Calculated properties

With HSE06 on r2SCAN geometries, we obtain for an In atom (with a share of the trapped electrons; neighbours O at 2.21, 2.22, 2.24, 2.40 and 2.46 Å; nearest metal Zn at 3.02 Å; 2.93 Å from the defect) at interstitial H (charge -1; as a hydroxyl; nearest metals In at 2.6 Å, Zn at 2.6 Å, In at 2.6 Å, Zn at 2.7 Å and In at 2.9 Å) in amorphous In-Zn-O with In:Zn = 1:1 (remark: such values missed their lab check, which had only other elements; a learned potential made the glass; it may ionize in a larger cell; metals trap two of the electrons, and in HSE06 such forms are almost never as stable as charge +1) a ¹¹⁵In nuclear quadrupole coupling constant (C_Q) of 202 MHz and an asymmetry parameter η of the electric field gradient tensor of 0.30.

Calculations on an In atom (bonded to 6 O; 3.83 Å from the defect) at interstitial H (charge -1; as H on metal; nearest metals In at 1.9 Å, In at 1.9 Å, Ga at 2.8 Å, Ga at 2.9 Å and In at 3.2 Å) in amorphous In-Ga-Zn oxide (In:Ga:Zn = 4:2:3) with HSE06 on r2SCAN geometries (remark: such values missed their lab check, which had only other elements; a learned potential made the glass; usually not the lowest form at this charge) yield a ¹¹⁵In nuclear quadrupole coupling constant (C_Q) of -106 MHz.

With LAK on r2SCAN geometries, we obtain for an In atom (bonded to 6 O; to 5 O without the defect; 2.60 Å from the defect) at an O vacancy holding one H (charge +1; as H on metal; the missing O was bonded to 2 In and 2 Zn; nearest metals In at 1.9 Å, Zn at 2.5 Å, In at 2.6 Å, Zn at 3.0 Å and Zn at 3.4 Å) in amorphous In-Ga-Zn-O (In:Ga:Zn = 1:1:2) (remark: such values missed their lab check, which had only other elements; a learned potential made the glass) a ¹¹⁵In nuclear quadrupole coupling constant (C_Q) of -225 MHz.

With r2SCAN with semicore states, we obtain for an In atom (bonded to 5 O at 2.05 to 2.40 Å) in amorphous In-Ga-Zn oxide (In:Ga:Zn = 3:2:1) (defect-free, quenched sample 1) (remark: such values missed their lab check, which had only other elements; a learned potential made the glass) a ¹¹⁵In nuclear quadrupole coupling constant (C_Q) of 197 MHz.